DFT results

Formula & Symmetry & System & Method & Remark & Result \\
\hline
rock-salt titanium mononitride & Fm3̄m, cubic & vacancy-assisted diffusion of substitutional Zn on Ti sites, path: the lowest for long-range travel & RPBE & not checked against measurements & migration barrier 3.21 eV \\
Ir & Fm-3m & Al migration by the vacancy mechanism, on Ir's site, paired with a vacancy of Ir & PBEsol on r2SCAN geometries & not checked against measurements & migration barrier (in all three dimensions) 2.53 eV; top of the highest hop in which the guest moves (above the lowest guest-vacancy pair) 0.74 eV; solute-vacancy binding energy (positive if they attract) -0.07 eV \\
diffusion of the pair of substitutional S and a vacancy on Al sites in bulk CsCl-type IrAl & - & - & RPBE & not checked against measurements & migration barrier 1.90 eV \\
diffusion of the O self-interstitial in bulk corundum Al2O3 & - & charge -2 & DFT (r2SCAN) & not checked against measurements; no finite-size charge correction & migration barrier 0.52 eV \\
Al adatom on Al/Y-terminated D019 Al3Y(10-10) & - & ideal cut, lowest-energy termination & DFT (PBEsol) & the same calculation in r2SCAN missed its lab check on pure metals' adatoms & migration barrier (along [001]) 1.31 eV; activation energy of diffusion, formation plus migration (along [001], stoichiometric crystal at 300 °C) 1.61 eV; migration barrier (across [001]) 2.31 eV; activation energy of diffusion, formation plus migration (across [001], stoichiometric crystal at 300 °C) 2.62 eV \\
c-indium(III) oxide & - & vacancy-assisted diffusion of substitutional Si on In sites, path: the lowest for long-range travel, charge -2 & DFT (PBEsol) & not checked against measurements & migration barrier 1.87 eV \\
wurtzite aluminum nitride & - & Pᵢ diffusion, path: the lowest for long-range travel, charge -1 & DFT (r2SCAN) & not checked against measurements & migration barrier 1.45 eV; migration volume (positive if pressure raises the barrier) 0.5 Å³; slope of the migration barrier with tensile biaxial strain in the (001) plane -68 meV/%; slope of the migration barrier with tensile strain under uniaxial stress along [100] (minimum over orientations) -76 meV/%; slope of the migration barrier with tensile strain under uniaxial stress along [100] (maximum over orientations) 80 meV/% \\
rock-salt magnesia & - & Naᵢ diffusion, path: the lowest for long-range travel, charge +1 & hybrid DFT (HSE06) & not checked against measurements & migration barrier 0.31 eV \\